r²SCAN run on a-InGaZnO4 at a low density of 5.24 g/cm³, O atom (neighbours Ga at 1.84 Å (which has 3 O), Ga at 1.88 Å (4 O), Zn at 2.06 Å (4 O); 2.85 Å from the defect) at an O vacancy (charge +1; the missing O was bonded to 1 Ga and 2 Zn; nearest metals Ga at 1.8 Å, Zn at 2.0 Å, Zn at 2.2 Å, Zn at 3.0 Å and Ga at 3.6 Å) (remark: not checked against measurements; a learned potential made the glass; this form is never the stable one in HSE06) finished: A_iso(¹⁷O) = -58.8 MHz, smallest-magnitude principal value of the ¹⁷O hyperfine tensor = -52.2 MHz, ¹⁷O hyperfine principal value (intermediate in magnitude) = -52.6 MHz, ¹⁷O hyperfine coupling Azz (largest-magnitude principal value) = -71.6 MHz